Relaxed structures from a DFT study of the reaction AlH(CH3)2* → Al(CH3)2* + H* on Al-terminated γ-TiAl(110) precovered with 4.4 N(CH3)2 per nm²

They can include metastable forms and reference structures, such as a clean host or a free molecule. Learned potentials proposed many of the starting structures, and made any amorphous part.

A slab (Al48C12H36N6Ti36), relaxed in rev-vdW-DF2 with the first 48 atoms held:
138
Lattice="12.1905 0 0 -4.0635 11.2331 0 0 0 25" pbc="T T F"
Al 0 1.404 6
Al 4.064 1.404 6
Al 8.127 1.404 6
Al 0 4.212 6
Al 4.064 4.212 6
Al 8.127 4.212 6
Al 0 7.021 6
Al 4.064 7.021 6
Al 8.127 7.021 6
Al 0 9.829 6
Al 4.064 9.829 6
Al 8.127 9.829 6
Ti 2.032 0 7.404
Ti 6.095 0 7.404
Ti 10.159 0 7.404
Ti 2.032 2.808 7.404
Ti 6.095 2.808 7.404
Ti 10.159 2.808 7.404
Ti -2.032 5.617 7.404
Ti 2.032 5.617 7.404
Ti 6.095 5.617 7.404
Ti -2.032 8.425 7.404
Ti 2.032 8.425 7.404
Ti 6.095 8.425 7.404
Al 0 1.404 8.808
Al 4.064 1.404 8.808
Al 8.127 1.404 8.808
Al 0 4.212 8.808
Al 4.064 4.212 8.808
Al 8.127 4.212 8.808
Al 0 7.021 8.808
Al 4.064 7.021 8.808
Al 8.127 7.021 8.808
Al 0 9.829 8.808
Al 4.064 9.829 8.808
Al 8.127 9.829 8.808
Ti 2.032 0 10.212
Ti 6.095 0 10.212
Ti 10.159 0 10.212
Ti 2.032 2.808 10.212
Ti 6.095 2.808 10.212
Ti 10.159 2.808 10.212
Ti -2.032 5.617 10.212
Ti 2.032 5.617 10.212
Ti 6.095 5.617 10.212
Ti -2.032 8.425 10.212
Ti 2.032 8.425 10.212
Ti 6.095 8.425 10.212
Al 0.024 1.419 11.619
Al 4.051 1.41 11.585
Al 0 4.213 11.639
Al 4.081 4.245 11.611
Al 8.109 4.18 11.611
Al -0.024 7.007 11.619
Al 8.139 7.015 11.584
Al -0.045 9.822 11.606
Al 8.171 9.837 11.606
Al 8.116 1.337 11.651
Al 4.074 7.087 11.65
Al 4.064 9.829 11.716
Ti 2.076 2.842 12.93
Ti 10.113 5.583 12.931
Ti 2.021 0.001 13.049
Ti 10.128 2.748 12.979
Ti 6.082 2.76 13.018
Ti 2.062 5.678 12.979
Ti 6.11 5.666 13.018
Ti -2.025 8.426 13.047
Ti 6.26 8.474 13.031
Ti 1.866 11.184 13.034
Ti 1.858 8.461 13.051
Ti 6.269 11.197 13.051
Al 4.012 1.452 14.28
Al 4.069 4.241 14.311
Al 8.123 4.186 14.312
Al 8.178 6.974 14.279
Al 0.047 1.387 14.44
Al 8.156 1.433 14.393
Al -0.048 7.042 14.439
Al 4.035 6.992 14.39
Al -0.003 4.213 14.6
Al 4.066 9.828 14.647
Al 8.411 9.754 14.834
Al -0.287 9.905 14.836
N 8.083 0.172 15.917
N 0.225 2.701 15.945
N -0.23 5.727 15.943
N 4.109 8.248 15.916
H 5.979 0.118 16.112
H 6.212 8.293 16.111
H 10.167 0.106 16.307
H 2.262 3.292 16.294
H 9.932 5.115 16.316
H 2.024 8.316 16.305
H 10.345 2.797 16.38
H 1.84 5.629 16.379
H 1.946 1.574 16.545
H -1.967 6.844 16.511
C 6.855 0.39 16.708
C 1.519 2.576 16.675
C -1.524 5.853 16.671
C 5.335 8.027 16.709
N 8.348 9.524 16.69
N -0.228 10.135 16.692
H 4.048 1.01 16.786
H 8.144 7.416 16.782
C 9.22 0.216 16.853
C -0.889 2.729 16.92
C 0.885 5.7 16.918
C 2.971 8.205 16.852
H 6.767 1.449 17.017
H 5.418 6.968 17.021
H 0.372 0.342 17.067
H -0.398 8.085 17.072
C 3.897 0.134 17.442
H 9.217 1.168 17.409
H 2.972 7.253 17.407
C 8.295 8.291 17.439
H 11.294 1.825 17.544
H 0.894 6.607 17.538
H -0.804 3.593 17.596
H 0.796 4.84 17.598
H 5.324 8.648 17.619
C -0.286 9.03 17.615
H 3.051 9.017 17.594
C -3.789 10.63 17.612
H 5.075 10.637 17.594
H 2.806 11.005 17.621
H 1.374 2.755 17.752
H -1.374 5.712 17.754
H 2.974 0.315 18.028
H 9.221 8.114 18.021
H 4.732 0.126 18.175
H 7.463 8.295 18.175
H 0.628 8.962 18.248
H -1.142 9.114 18.317
H -2.928 10.555 18.308
H 7.49 10.69 18.252
